HSE06@PBE gives MgCdInGa<sub>3</sub>O<sub>8</sub> in R3m, No. 160 a theoretical largest gap near E<sub>F</sub> of 3.499 eV and a theoretical electronic gap between occupied and empty levels of 3.499 eV.
PBE gives the Hf<sub>2</sub>MnCo (110) surface in P4/mmm, No. 123 (d<sub>slab</sub> = 6.6 Å) (remark: doubtful) an electronic density of states near the Fermi level (within about 0.2 eV) of 1.536 states/eV per atom.
LDA gives LiMgCo<sub>12</sub>P<sub>8</sub> in P-6m2, No. 187 (remark: doubtful: it includes the strain energy of another functional's geometry) a heat of formation of -0.8 eV per atom.
PBEsol gives In<sub>As</sub><sup>0</sup> (next to 3 Ga and 1 In) in InGaAs<sub>2</sub> in P3m1, No. 156 (36-site supercell) (remark: doubtful) a M<sub>tot</sub> per cell of 0.239 Bohr magnetons and a maximum spin magnetic moment on a single atom of 0.018 Bohr magnetons.
PBE gives the (010) surface of InGaN2 in Pmc21 (17.5 Å film) (remark: doubtful: it includes the strain energy of another functional's geometry) a surface energy of 1.5 J m-2.
r²SCAN gives the TiTaAl<sub>4</sub> (010) surface in Amm2, No. 38 (d<sub>slab</sub> = 7.7 Å) a WF of 4.4 eV.
PBE+D3(BJ) predicts that a sheet of MoSeTe in Pnma, No. 62 (number of layers: 1) has a heat of formation of -0.2 eV per atom.
SevenNet-0+D3(BJ) (machine-learned potential) predicts that a neutral As-on-Al antisite in zinc-blende AlAs in F-43m (32-atom cell, As-rich) has a formation energy of 0.8 eV.
HSE03 gives ZnSiO<sub>3</sub> in C2/m, No. 12 a theoretical largest gap near E<sub>F</sub> of 4.283 eV and a theoretical electronic gap between occupied and empty levels of 4.283 eV.
EAM (force field) predicts that the Ag<sub>3</sub>Pd (111) surface in Pm-3m, No. 221 (d<sub>slab</sub> = 9.4 Å) has a surface energy of 1.0 J m-2.
PBE0 predicts that Se<sub>i</sub><sup>0</sup> in BiSb<sub>3</sub>Se<sub>3</sub>Te<sub>3</sub> in Cm, No. 8 (30-site supercell) has a theoretical largest gap near E<sub>F</sub> of 0.795 eV and a theoretical electronic gap between occupied and empty levels of 0.795 eV.
Measurements on Pd (fcc, Fm-3m) find a mean surface energy of 2.1 J/m². PBEsol gives the (0001) surface of hcp Pd in P63/mmc (9.3 Å film) (remark: doubtful: it includes the strain energy of another functional's geometry) a surface energy of 1.6 J m-2.
PBE gives Hg<sub>3</sub>Zn<sub>3</sub>Te<sub>5</sub>Se in P31m, No. 157 a mixing energy relative to HgZnSe<sub>2</sub> and HgZnTe<sub>2</sub> in the P3m1 structure of 10.38 meV per atom.
PBEsol predicts that Fe2MnPtNi4 in Pmm2 has a net magnetization of 1.4 Bohr magnetons per atom.
PBEsol predicts that the (110) surface of MgSc2Al in Fm-3m (9.7 Å film) has an electronic density of states near the Fermi level (within about 0.2 eV) of 0.970 states/eV per atom.
r²SCAN gives the Ni<sub>2</sub>Cu<sub>3</sub> (001) surface in C2/m, No. 12 (d<sub>slab</sub> = 11.8 Å) a ⟨d<sub>NN</sub>⟩ of 2.435 angstrom, a film thickness t from the outermost nuclear positions of 10.79 angstrom and a shortest interatomic contact of 2.375 angstrom.